rSCAN run on Zn2Ge2SbP3 (C2) (remark: doubtful: it includes the strain energy of another functional's geometry) finished: E_mix (ref. ZnGeP2 and ZnGeSb2, both I-42d) = 42.82 meV atom⁻¹